GGA-PBE run on ordered CdS₀.₅Se₀.₅ in R3̄m, (112̄0) face, 7.9 Å thick layer finished: average nearest-neighbor distance = 2.587 Å, film thickness t from the outermost nuclear positions = 6.482 Å, min. internuclear distance = 2.546 Å